{"compound": "Ga2AsBi", "space_group": "I-42d", "system": "(110) face, 6.4 Å slab", "method": "HSE06", "calculated smallest direct gap [eV]": 0.818}
{"compound": "SrCuBi", "space_group": "P6_3/mmc", "system": "(11-20) face, 6.9 Å slab", "method": "HSE12", "calculated smallest direct gap [eV]": 0.735}
{"compound": "Sr5Se4Te", "space_group": "I4/m", "system": "(100) surface, 9.9 Å film", "method": "GW (G0W0@r²SCAN)", "calculated smallest direct gap [eV]": 4.168}
{"compound": "KCNSe", "space_group": "P2_1/c", "system": "(010) face, 11.2 Å slab", "method": "HSE06", "calculated smallest direct gap [eV]": 4.591}
{"compound": "BaZn2Sb2", "space_group": "Pnma", "system": "(010) surface, 9.0 Å film", "method": "HSE06", "calculated smallest direct gap [eV]": 1.283}
{"compound": "RbBaBr3", "space_group": "Pmmn", "system": "(100) face, 9.8 Å slab", "method": "vdW-DF3-opt2", "calculated smallest direct gap [eV]": 3.561}
{"compound": "CdHgS2", "space_group": "Pna2_1", "system": "(100) face, 10.8 Å slab", "method": "sX-LDA", "calculated smallest direct gap [eV]": 1.594}
{"compound": "wolframite-type gallium tantalate", "space_group": "P2/c", "system": "(010) face, 16.7 Å slab", "method": "HISS+SOC", "calculated smallest direct gap [eV]": 5.842}
{"compound": "antimony sulfide", "space_group": "P2_1/m", "system": "freestanding sheet, 1L", "method": "HSE06+D3(BJ)", "calculated smallest direct gap [eV]": 1.588, "hole mass (harmonic mean over directions) [m_e]": 0.167, "observed": "bulk Sb2S3 (Pnma): smallest direct gap = 1.72 eV (single crystal, optical absorption)"}
{"compound": "AlAsSiS", "space_group": "P3m1", "system": "freestanding sheet, layer count 3", "method": "r²SCAN+D3(BJ)", "calculated smallest direct gap [eV]": 1.469}
{"compound": "cubic potassium fluorogermanate", "system": "(110) face, 5.8 Å slab", "method": "PBEsol", "calculated smallest direct gap [eV]": 6.381}
{"compound": "Hg2SnSiAs4", "space_group": "I-4", "system": "(100) face, 9.0 Å slab", "method": "HISS", "calculated smallest direct gap [eV]": 1.276}